DFT results

compound & space group & case & functional & remark & total spin magnetic moment of the cell [μB] & highest spin moment of any atom [μB] \\
\hline
TiSn3O8 & Cmmm & V_{Sn}^{0} (site 2 of 2), periodic cell with 24 atoms & GGA-PBE & doubtful & 3.978 & 0.668 \\
TaRuSb & F-43m & W_{Ta}, 1/8 substitution & r²SCAN & doubtful: the moment doesn't fit the electron count, so bands are partly filled on this k-mesh & 0.778 & 0.492 \\
MgZn4O5 & R-3m & V_{Zn}^{0} (site 1 of 2), periodic cell with 40 atoms & r²SCAN & - & 2 & 0.200 \\
Bi4O4Cl3Br & Amm2 & Br_{i}^{0}, periodic cell with 24 atoms & GGA-PBE & doubtful & 0.333 & 0.064 \\
2H-tungsten(IV) sulfide & P6_3/mmc & Sb_{S}, biaxial ε_∥ = +2.4% on (0001), doping level 1/16 & LDA & doubtful & 0.000 & 0.000 \\
GaAl2B3N6 & P3m1 & Ge substituting for B (site 2 of 3), 1 in 12 & r2SCAN+rVV10 & doubtful: the moment doesn't fit the electron count, so bands are partly filled on this k-mesh & 0.520 & 0.056 \\
parascandolaite (potassium trifluoromagnesate) & - & V_{K}^{0}, periodic cell with 35 atoms & GGA-PBE & - & 1 & 0.057 \\
Cd5HgS3Te3 & P3m1 & Bi_{Te} (site 2 of 3), 1/9 substitution & r²SCAN & doubtful: the moment doesn't fit the electron count, so bands are partly filled on this k-mesh & 0.705 & 0.255 \\
Bi2Te2Se & - & neutral Bi-on-Se antisite in a sheet, 35-atom cell & TPSS & doubtful & 0.498 & 0.096 \\
tetragonal lithium metaborate (LiBO2) & I-42d & substitutional zinc impurity at the boron site, 12.5% Zn doping & LDA & - & 0.994 & 0.119 \\
ZnO & R3m & neutral Zn vacancy, under +1% of biaxial strain in the (111) plane, 32-atom cell & GGA-PBE & doubtful: the moment doesn't fit the electron count, so bands are partly filled on this k-mesh & 1.59 & 0.198 \\
YSeH & P-6m2 & neutral Y vacancy, 24-atom cell & LAK & doubtful: the moment doesn't fit the electron count, so bands are partly filled on this k-mesh & 2.631 & 0.160 \\
stishovite (silicon(IV) oxide) & P4_2/mnm & Bi_{Si}, 1/8 substitution & r2SCAN+rVV10 & doubtful & 0.500 & 0.119 \\
In2AlN3 & Cm & Si_{N} (site 2 of 6), 4.17% Si-doped & GGA-PBEsol & doubtful & 0.258 & 0.040 \\
PbMg2S3O12 & P6_3/m & H_{i}^{0}, periodic cell with 36 atoms & GGA-PBEsol & - & 1 & 0.702 \\
Si3C5 & P-43m & Al_{C} (next to 1 C), 1/40 substitution & GGA-PBEsol & doubtful: the moment doesn't fit the electron count, so bands are partly filled on this k-mesh & 0.778 & 0.026 \\